Simulation summary

At the rSCAN level, In5GaAs3Sb3 (Pmm2, orthorhombic) (remark: doubtful: it includes the strain energy of another functional's geometry) shows a formation enthalpy of -0.29 eV atom⁻¹. At the revTPSS level, a 2D sheet of Ge2Bi2Te5 shows a calculated band gap E_g of 0.94 eV. At the WC level, Co3Mn2Al2Ni (P-4m2, tetragonal) shows a density of states within about 0.2 eV of the Fermi energy of 0.440 states/eV per atom, a spin polarisation near the Fermi level of 58.74 % and a largest local magnetic moment (spin contribution) of 2.759 μB. According to DFT-r2SCAN, IrCu5 (R32, rhombohedral) has a ρ_calc of 11.69 g/cc, an average nearest-neighbour interatomic distance of 2.569 Å, a lattice parameter a of 4.451 Å, a unit-cell parameter c of 12.67 Å and an average distance from the Ir site to its 12 nearest neighbors of 2.575 Å. At the DFT-PBEsol level, TaNb2MoC4 (P1, triclinic) (P1 order) shows a formation enthalpy of -0.48 eV atom⁻¹. At the DFT-HSE06 level, MgMoIr2 (P4/mmm, tetragonal) (remark: without LO-TO splitting) shows a top zone-centre optical mode of 316 cm^-1. At the DFT-PBEsol level, Fe5CoRh2 (I4/mmm, tetragonal) (-1.5% biaxial strain in the (001) plane) shows a calculated band gap E_g of 0.00 eV. At the BEEF-vdW level, Hf3PdCoNiAl3 (P-6, hexagonal) shows a density of states within about 0.2 eV of the Fermi energy of 0.432 states/eV per atom. At the DFT-HSE06 level, UPSe (P4/nmm, tetragonal) (+0.8% uniaxial strain along [001]) shows a calculated band gap E_g of 0.00 eV. At the DFT-r2SCAN level, θ-tantalum nitride (+4.5% shear strain between [1-100] and [11-20]) shows a calculated band gap E_g of 0.00 eV. As measured, unstrained TaN (ε, hexagonal, P-62m) has a band gap of 0 eV (a metal, no gap). According to rVV10, SbSe2 (C2/m, monoclinic) (+1% biaxial strain in the (001) plane) has a directionally averaged hole effective mass (harmonic mean) of 0.196 m_0, a strain energy per atom of 1.432 meV/atom and an average in-plane normal stress (+ tensile, − compressive) of 0.827 GPa. According to r²SCAN+D3(BJ), C6H9N5Pd (P-1, triclinic) (at 8 GPa) (remark: doubtful) has a directionally averaged hole effective mass (harmonic mean) of 2.064 m_0.